{"compound": "trigonal CdMg5O6", "space_group": "P-3m1, #164", "system": "temperature: 300", "method": "r2SCAN meta-GGA", "κph ∥ c (300 K, BTE, r2SCAN) [W/(m K)]": 6.87}
{"compound": "orthorhombic GaMg2CuS4", "space_group": "Pmn2_1, #31", "system": "temperature: 300", "method": "r2SCAN meta-GGA", "κph ∥ c (300 K, BTE, r2SCAN) [W/(m K)]": 5.85, "lattice thermal conductivity enhancement on isotopic purification at 300 K (r2SCAN) [%]": 0.84}
{"compound": "tetragonal Cd2SiS4", "space_group": "I-4, #82", "system": "temperature: 300", "method": "r²SCAN+rVV10", "κph ∥ c (300 K, BTE, r2SCAN) [W/(m K)]": 3.73}
{"compound": "langasite-type calcium gallogermanate", "system": "temperature: 300", "method": "r2SCAN meta-GGA", "κph ∥ c (300 K, BTE, r2SCAN) [W/(m K)]": 1.50}